## ZnP2 [P41212]
rev-vdW-DF2 results
nearest-neighbour P-P distance: 2.187 Å
d_min(P-Zn): 2.356 Å

## triclinic RuP4
rev-vdW-DF2 results
nearest-neighbour P-P distance: 2.173 Å
d_min(P-Ru): 2.329 Å

## arsenopyrite-type RhP2 [P2_1/c, monoclinic]
rev-vdW-DF2 results
nearest-neighbour P-P distance: 2.231 Å
d_min(P-Rh): 2.333 Å
nearest-neighbour Rh-Rh distance: 2.835 Å